Simulation summary

| compound | case | functional | remark | mean ICOHP before the modification step for the back bonds to aluminum that remain intact, at a lifted surface aluminum atom bonded to 3 of the added chlorine atoms [eV] | mean ICOHP of the surviving back bonds to aluminum after modification, for a lifted surface aluminum atom bonded to 3 of the added chlorine atoms [eV] |
|---|---|---|---|---|---|
| aluminum (111) surface, bare before adsorption, with 3.6 × 10¹⁴ Cl atoms/cm² adsorbed | 0.83 nm² surface cell | r2SCAN+rVV10 | a rebuilt layer, which a real surface needn't reach; from a provisional projection | -2.21 | -2.63 |